| Compound | Space group | System | Method | Formation enthalpy [eV atom⁻¹] | expt. |
|---|---|---|---|---|---|
| VFe2Be | Fm-3m | - | DFT-r2SCAN | -0.04 | - |
| RaHfF6 | #225 | - | DFT-PBEsol | -3.81 | - |
| Sr2MnP2 | #72 | - | DFT-r2SCAN | -1.17 | - |
| CrVO4 | #9 | - | HSE06+D3 | -2.29 | - |
| TlLu6Sc5O18 | Pc | - | DFT-HSE06 | -3.38 | - |
| NiAs-type NiSe | - | - | DFT-PBE | -0.23 | NiSe (phase not stated): formation enthalpy = -14.7 kcal/mol (precipitated) |
| Rb2Sn2S3 | #199 | - | r2SCAN+rVV10 | -0.91 | - |
| KIrS2 | #194 | - | r2SCAN+rVV10 | -0.88 | - |
| SrMn4Bi5 | #187 | - | DFT-r2SCAN | -0.20 | - |
| La2RhAu | #38 | - | DFT-r2SCAN | -0.84 | - |
| V9O8F2 | #166 | - | r2SCAN+rVV10 | -2.38 | - |
| LiGaO2 | #62 | without spin polarization | r2SCAN+U+rVV10 | -2.23 | - |
| TiAs | #194 | - | DFT-r2SCAN | -1.06 | - |
| AgBi3Te2S3 | #156 | - | DFT-PBE | -0.24 | - |
| VMoN2 | #194 | - | DFT-r2SCAN | -0.91 | - |
| CsHg2F3 | #123 | - | DFT-r2SCAN | -1.72 | - |
| Sc2Te3 | #70 | - | r2SCAN+rVV10 | -1.44 | - |
| formic acid (CH2O2) | #33 | - | r2SCAN+rVV10 | -0.94 | - |
| ThFe8Al4 | #139 | - | DFT-r2SCAN | -0.21 | - |
| Cs2LiYP2 | P-4m2 | - | DFT-r2SCAN | -0.95 | - |
| Ti2RuRh | #225 | - | DFT-r2SCAN | -0.80 | - |
| FeSb2O6 | P1 | - | r2SCAN+U | -1.53 | - |
| Sc2PtSn | P21/m | - | DFT-r2SCAN | -1.04 | - |
| CdInAlTe4 | #82 | - | DFT-r2SCAN | -0.54 | - |
| Na3MnSe4 | I-43m | - | DFT-r2SCAN | -0.87 | - |
| Cs2SrCeI6 | C2/m | - | r2SCAN+U | -1.74 | - |
| MnUO4 | #74 | - | DFT-PBE | -2.54 | - |
| RbLiBa2SCl4 | #140 | - | DFT-r2SCAN | -2.42 | - |
| CaThN2 | I41/amd | - | r2SCAN+rVV10 | -1.70 | - |
| Li2CdSi | #10 | - | DFT-r2SCAN | -0.19 | - |
| BaSi3P2Se4 | C2 | - | DFT-r2SCAN | -0.78 | - |
| KAg3S2 | #164 | - | HSEsol | -0.44 | - |